With v2-sregTM, we obtain for a (010) slab of Au₃YCa₂ (Cmmm, orthorhombic) (7.6 Å thick film) a workfunction of 3.0 eV.
Calculations on the (10-10) surface of Sc4Pd2CuIn (R-3m) (4.1 Å film) with PBEsol yield a workfunction of 3.4 eV.
With r2SCAN, we obtain for a P dopant on a S site (P_S) (site 1 of 3) in a sheet of Nb₂FeS₆ (1 out of 18) (remark: doubtful: the cell's symmetry or starting geometry may have kept it from a lower structure) a workfunction of 5.8 eV.
Calculations on the (110) surface of Sr3Ca4Zn (P4/mmm) (11.0 Å film) with PBEsol yield a workfunction of 2.7 eV.
With BEEF-vdW, we obtain for a slab model of the (101̄1) surface of Mo₃Ti₄ (slab thickness ca. 11 Å, Miller indices {433} in the underlying cubic lattice, Nb substitution at the outermost Ti positions) a workfunction of 3.6 eV.
With PBEsol, we obtain for a slab model of the (101̄0) surface of Au₆Sr₂Ba (~7 Å slab cut parallel to {11-20} of the hexagonal parent structure, with Cu occupying the outermost Au sites) a workfunction of 3.2 eV.
With PBEsol, we obtain for a (100) slab of AuPdSrSi₂ (I4̄m2, tetragonal) (4.3 Å thick film) (remark: doubtful) a workfunction of 3.7 eV.
Calculations on a (110) slab of BiRuSb (P2₁/c, monoclinic) (8.7 Å thick film) with PBEsol yield a workfunction of 4.4 eV.
Calculations on a 2D slab of Ni₅SiSe₂ (I4/mmm, tetragonal) (1 ML) with r2SCAN+D3(BJ) yield a workfunction of 4.7 eV.
With r2SCAN, we obtain for a (101) slab of MnNb₂Ta₂ (I4/mmm, tetragonal) (12.4 Å thick film) a workfunction of 3.4 eV.
With r2SCAN, we obtain for the (110) surface of Ti2MoSb (P4/mmm) (12.0 Å film) a workfunction of 4.4 eV.
With r2SCAN, we obtain for a (001) slab of Nb₂TiGe₆ (C222, orthorhombic) (6.8 Å thick film) a workfunction of 4.2 eV.
Calculations on a (001) film of Au3In (about 10 Å thick) with BEEF-vdW (remark: doubtful) yield a workfunction of 4.7 eV.
With PBEsol, we obtain for the (100) surface of ZrMoN (P4/nmm) (6.4 Å film) a workfunction of 3.4 eV.
With r2SCAN, we obtain for a (001) slab of Ag₂Mg₄Sr (P4₂/mnm, tetragonal) (11.4 Å thick film) a workfunction of 3.5 eV.
Calculations on the (11-20) surface of Mg4IrRhGe2 (P-6m2) (10.7 Å film) with PBEsol yield a workfunction of 4.3 eV.
Calculations on a (010) slab of TiZrN (C2/m, monoclinic) (9.5 Å thick film) with r2SCAN+rVV10 yield a workfunction of 3.2 eV.
Calculations on a slab model of the (100) surface of AgBa₂ (ca. 12 Å thick, outermost silver exchanged for cadmium) with HSE06 yield a workfunction of 2.7 eV.
With HSE06, we obtain for a (101̄0) slab of Ni₂YGe (P6₃/mmc, hexagonal) (10.5 Å thick film) a workfunction of 3.4 eV.
Calculations on a (110) film of MnAl4 (about 9 Å thick ({210} on the underlying cubic axes), with In for the outermost Al) with optPBE-vdW yield a workfunction of 4.5 eV.
With r2SCAN, we obtain for a (112̄0) slab of TaZr₂C₂N (P3m1, trigonal) (9.7 Å thick film) a workfunction of 3.1 eV.
With r2SCAN, we obtain for a (100) slab of Co₂BaGe₂ (I4/mmm, tetragonal) (5.9 Å thick film) a workfunction of 3.3 eV.
Calculations on a (001) slab of InCu₃Ag (P1̄, triclinic) (6.1 Å thick film) with HSEsol yield a workfunction of 4.1 eV.
With optB88-vdW, we obtain for a (101) slab of GaRuSr (P4/nmm, tetragonal) (3.8 Å thick film) a workfunction of 3.1 eV.